Calculated properties

formula; case; theory; remark; net atomic charge on the attacked Ti (Bader) [e]; QTAIM charge of the leaving O atom [e]
amorphous TiO2; reaction Ti-O + CH3OH → Ti-OCH3 + H-O of one molecule with one Ti-O bond, at one 1.97 Å bond picked as typical, with the attacked Ti bonded to 6 O, and the leaving O to 3 Ti at angles of 102° and 145° to the bond, before the molecule comes; r²SCAN+rVV10; a learned potential made the glass; 2.37; -1.15